Crystal	Symmetry	Functional	Result	lab value
LuVO3	Pnma	r²SCAN+U	mean linear thermal expansion (100 K) 3.1 ppm/K; mean linear thermal expansion (200 K) 5.9 ppm/K; mean linear thermal expansion (300 K) 7.4 ppm/K; mean linear thermal expansion (400 K) 8.2 ppm/K; mean linear thermal expansion (500 K) 8.6 ppm/K; mean linear thermal expansion (700 K) 9.0 ppm/K	-
Pd	Fm-3m	r²SCAN	mean linear thermal expansion (100 K) 8.8 ppm/K; mean linear thermal expansion (200 K) 11.4 ppm/K; mean linear thermal expansion (300 K) 12.0 ppm/K; mean linear thermal expansion (400 K) 12.2 ppm/K; mean linear thermal expansion (500 K) 12.3 ppm/K; mean linear thermal expansion (700 K) 12.4 ppm/K	linear thermal expansion coefficient 11.76 10⁻⁶/K (273 to 373 K)
tetragonal yttrium dicarbide	-	r²SCAN	mean linear thermal expansion (1000 K) 11.9 ppm/K	-
As3In4Sb	P-43m	r²SCAN+rVV10	mean linear thermal expansion (1000 K) 5.6 ppm/K; mean linear thermal expansion (1300 K) 5.6 ppm/K	-
O16Sn7Ti	Immm	r²SCAN	mean linear thermal expansion (100 K) 0.9 ppm/K; mean linear thermal expansion (200 K) 2.6 ppm/K; mean linear thermal expansion (300 K) 3.9 ppm/K; mean linear thermal expansion (400 K) 4.6 ppm/K; mean linear thermal expansion (500 K) 5.0 ppm/K; mean linear thermal expansion (700 K) 5.5 ppm/K	-
YCoGe	Pnma	r²SCAN	mean linear thermal expansion (1000 K) 12.8 ppm/K	-
LuGG garnet	-	r²SCAN	mean linear thermal expansion (1000 K) 9.1 ppm/K; mean linear thermal expansion (1300 K) 9.2 ppm/K	-
SeTeZn2	I-42d	r²SCAN+rVV10	mean linear thermal expansion (1000 K) 8.2 ppm/K; mean linear thermal expansion (1300 K) 8.2 ppm/K	-
GaIn3P4	P-43m	r²SCAN	mean linear thermal expansion (100 K) 1.5 ppm/K; mean linear thermal expansion (200 K) 4.2 ppm/K; mean linear thermal expansion (300 K) 5.2 ppm/K; mean linear thermal expansion (400 K) 5.6 ppm/K; mean linear thermal expansion (500 K) 5.8 ppm/K; mean linear thermal expansion (700 K) 6.0 ppm/K	-
ilmenite-type ZnGeO3	R-3	r²SCAN	mean linear thermal expansion (1000 K) 10.5 ppm/K; mean linear thermal expansion (1300 K) 10.6 ppm/K	-
HfNi4P2	P42/mnm	r²SCAN	mean linear thermal expansion (100 K) 6.1 ppm/K; mean linear thermal expansion (200 K) 9.5 ppm/K; mean linear thermal expansion (300 K) 10.7 ppm/K; mean linear thermal expansion (400 K) 11.2 ppm/K; mean linear thermal expansion (500 K) 11.5 ppm/K; mean linear thermal expansion (700 K) 11.8 ppm/K	-
η-carbide-type Cu2OTi4	-	r²SCAN	mean linear thermal expansion (100 K) 4.0 ppm/K; mean linear thermal expansion (200 K) 7.4 ppm/K; mean linear thermal expansion (300 K) 8.7 ppm/K; mean linear thermal expansion (400 K) 9.2 ppm/K; mean linear thermal expansion (500 K) 9.5 ppm/K; mean linear thermal expansion (700 K) 9.8 ppm/K	-
8H-zinc monosulfide	-	r²SCAN	mean linear thermal expansion (1000 K) 8.2 ppm/K; mean linear thermal expansion (1300 K) 8.3 ppm/K	-
silver indium disulfide	R-3m	r²SCAN	mean linear thermal expansion (100 K) 16.7 ppm/K; mean linear thermal expansion (200 K) 20.0 ppm/K; mean linear thermal expansion (300 K) 21.0 ppm/K; mean linear thermal expansion (400 K) 21.0 ppm/K; mean linear thermal expansion (500 K) 22.0 ppm/K	-
zirconium dodecaboride	Fm-3m	r²SCAN	mean linear thermal expansion (1000 K) 8.9 ppm/K; mean linear thermal expansion (1300 K) 9.2 ppm/K	-
Co3Pt5	P4/mmm	r²SCAN	mean linear thermal expansion (100 K) 8.0 ppm/K; mean linear thermal expansion (200 K) 10.4 ppm/K; mean linear thermal expansion (300 K) 11.0 ppm/K; mean linear thermal expansion (400 K) 11.2 ppm/K; mean linear thermal expansion (500 K) 11.3 ppm/K; mean linear thermal expansion (700 K) 11.4 ppm/K	-
S4Sc2Sr	Pnma	r²SCAN	mean linear thermal expansion (100 K) 6.4 ppm/K; mean linear thermal expansion (200 K) 10.1 ppm/K; mean linear thermal expansion (300 K) 11.3 ppm/K; mean linear thermal expansion (400 K) 11.7 ppm/K; mean linear thermal expansion (500 K) 11.9 ppm/K; mean linear thermal expansion (700 K) 12.1 ppm/K	-
O12Sc6W	R-3	r²SCAN	mean linear thermal expansion (1000 K) 9.1 ppm/K; mean linear thermal expansion (1300 K) 9.2 ppm/K	-
cubic diamond (carbon)	-	r²SCAN	mean linear thermal expansion (1300 K) 4.6 ppm/K	-
CNTi2	P4/mmm	r²SCAN	mean linear thermal expansion (1000 K) 9.1 ppm/K; mean linear thermal expansion (1300 K) 9.2 ppm/K	-
columbite copper(II) niobate	-	r²SCAN	mean linear thermal expansion (1000 K) 7.7 ppm/K; mean linear thermal expansion (1300 K) 7.7 ppm/K	-
alpha-molybdenum monoboride	-	r²SCAN	mean linear thermal expansion (1000 K) 7.2 ppm/K; mean linear thermal expansion (1300 K) 7.4 ppm/K	-
WC-type tantalum(III) nitride	-	r²SCAN	mean linear thermal expansion (1000 K) 5.6 ppm/K; mean linear thermal expansion (1300 K) 5.7 ppm/K	-
AgCd2AlS4	I-42m	r²SCAN	mean linear thermal expansion (1000 K) 6.4 ppm/K; mean linear thermal expansion (1300 K) 6.4 ppm/K	-
Ag2Ge2Sr	I4/mmm	r²SCAN	mean linear thermal expansion (100 K) 14.8 ppm/K; mean linear thermal expansion (200 K) 17.6 ppm/K; mean linear thermal expansion (300 K) 18.3 ppm/K; mean linear thermal expansion (400 K) 18.5 ppm/K; mean linear thermal expansion (500 K) 18.7 ppm/K; mean linear thermal expansion (700 K) 18.8 ppm/K	-
perovskite gadolinium orthogallate	-	r²SCAN	mean linear thermal expansion (100 K) 3.3 ppm/K; mean linear thermal expansion (200 K) 6.6 ppm/K; mean linear thermal expansion (300 K) 8.2 ppm/K; mean linear thermal expansion (400 K) 9.0 ppm/K; mean linear thermal expansion (500 K) 9.4 ppm/K; mean linear thermal expansion (700 K) 9.8 ppm/K	-
Gd2Mo2O7	I41/a	r²SCAN+U	mean linear thermal expansion (100 K) 5.4 ppm/K; mean linear thermal expansion (200 K) 7.9 ppm/K; mean linear thermal expansion (300 K) 9.2 ppm/K; mean linear thermal expansion (400 K) 9.8 ppm/K; mean linear thermal expansion (500 K) 10.2 ppm/K; mean linear thermal expansion (700 K) 10.5 ppm/K	-
BaZnO2	P3121	r²SCAN	mean linear thermal expansion (1000 K) 11.3 ppm/K	-
AlNi2Ta	Fm-3m	r²SCAN	mean linear thermal expansion (100 K) 6.7 ppm/K; mean linear thermal expansion (200 K) 9.2 ppm/K; mean linear thermal expansion (300 K) 10.0 ppm/K; mean linear thermal expansion (400 K) 10.3 ppm/K; mean linear thermal expansion (500 K) 10.4 ppm/K; mean linear thermal expansion (700 K) 10.6 ppm/K	-
YAG (yttrium aluminium garnet)	Ia-3d	r²SCAN	mean linear thermal expansion (100 K) 2.2 ppm/K; mean linear thermal expansion (200 K) 4.9 ppm/K; mean linear thermal expansion (300 K) 6.5 ppm/K; mean linear thermal expansion (400 K) 7.4 ppm/K; mean linear thermal expansion (500 K) 7.9 ppm/K; mean linear thermal expansion (700 K) 8.4 ppm/K	linear thermal expansion coefficient 7 10⁻⁶/K (garnet)
AlB2Fe2	Cmmm	r²SCAN	mean linear thermal expansion (1000 K) 9.3 ppm/K; mean linear thermal expansion (1300 K) 9.3 ppm/K	-
Ta4AlC3	P63/mmc	r²SCAN	mean linear thermal expansion (1000 K) 6.8 ppm/K; mean linear thermal expansion (1300 K) 6.9 ppm/K	-